With r2SCAN+rVV10, we obtain for a shorted capacitor of polar (Pca21) Hf0.5Zr0.5O2 (111) between Rh(111) electrodes (6 cation planes thick, ordered alloy, fcc Rh strained to fit the film, abrupt single-domain model, polarization counted from cubic fluorite, with 1/2 H added for each outermost cation at its top interface, polarized toward the top interface, planes counted from the interface that the polarization points away from) (remark: not checked against measurements) a density of states at the Fermi level in cation plane 1 of 0.046 per eV per cation, a density of states at the Fermi level in cation plane 2 of 0.0027 per eV per cation, a density of states at the Fermi level in cation plane 3 of 0.00013 per eV per cation, a density of states at the Fermi level in cation plane 4 of 0.00016 per eV per cation, a density of states at the Fermi level in cation plane 5 of 0.0029 per eV per cation and a density of states at the Fermi level in cation plane 6 of 0.053 per eV per cation.
Calculations on Sn on Hf's site next to Ta on Hf's site in monoclinic HfO2 (P21/c) (charge 0, spin 1/2, about C1 symmetry, nucleus: Ta with 7 O at 1.92 to 2.21 Å, part of the defect, 3.45 Å from the atom with the most spin) with PBEsol on HSE06 geometries (remark: this charge is never the stable one) yield a net spin on the atom (in its Voronoi cell) of 0.101 electrons.
Calculations on O-site vacancy in 2:1 In:Al amorphous oxide (cation atomic ratio) (E_F = E_C, 10 sampled sites capable of trapping electrons) with HISS (remark: a learned potential made the glass; not checked against measurements) yield a share of sites whose stable charge is 0 of 60 % and a share of sites whose stable charge is +2 of 40 %.
With RPBE//rev-vdW-DF2, we obtain for the reaction Si3H8* → SiH3SiH2* + SiH3* on Ru/Si-terminated CsCl-type RuSi(110) precovered with 14.4 Si per nm² (0.97 nm² cell) (remark: not checked against measurements; the surface itself rearranges) a reaction energy (each species adsorbed separately) of -0.64 eV.
Calculations on an F-decorated N dangling bond with two Si neighbours near the interface of Si₃N₄ on the polar surfaces of GaN (interface 2, GaN (0001̄) (N face)/amorphous Si₃N₄, d = 2.5 Å into the Si₃N₄) with r2SCAN meta-GGA (remark: one site in one model; the site was built around H, so may be tight; a lower structure may be missing; the passivant doesn't stay bonded at the defect; the defect moves or rebonds away from this site; not checked against measurements) yield a binding energy (positive if bound) relative to interstitial F 4.7 Å into the amorphous Si3N4 (Fermi level at the VBM of GaN) of 4.03 eV, a binding energy (positive if bound) relative to interstitial F 4.7 Å into the amorphous Si3N4 (Fermi level at mid-gap of GaN) of 2.54 eV and a binding energy (positive if bound) relative to interstitial F 4.7 Å into the amorphous Si3N4 (Fermi level at the CBM of GaN) of -0.07 eV.
Calculations on an ordered monolayer of the thiol C6H6S (R-SH → RS* + H*, R = phenyl, H* on a surface anion) on bare rutile TiO2(110) (5.23 molecules per nm², 2 per cell) with r2SCAN+rVV10 on rev-vdW-DF2 geometries (remark: this kind of calculation missed its lab check; sensitive to the slab's thickness; such changes were mostly too negative; not every molecule is bonded to the surface; protons moved, so the layer isn't quite the equation's product) yield a change in work function on coating (the step in the vacuum level, with no band bending) of -0.57 eV.
With r2SCAN meta-GGA, we obtain for a freestanding 0.21 nm (110) film of AuAl₂ (Fm3̄m) (1 monolayer) (remark: this method missed its lab check on elements' work functions) a work function of 4.31 eV.
With HSE06 hybrid DFT, we obtain for a Si atom (bonded to 3 Si at 2.32 to 2.37 Å and 1 Ge at 2.41 Å; 3.9 Å from the defect's centre; 6.3 Å into the Si0.75Ge0.25 from the interface) at a Ge vacancy (charge -2; 6.3 Å into the Si0.75Ge0.25 from the interface) in a stack of SiO₂/strained-Si₀.₇₅Ge₀.₂₅(001) (in-plane lattice constant of Si) (remark: one small model of the interface; the alloy is an ordered stand-in) an intrinsic-atomic-orbital (IAO) charge of Si (ground state) of -0.01 e.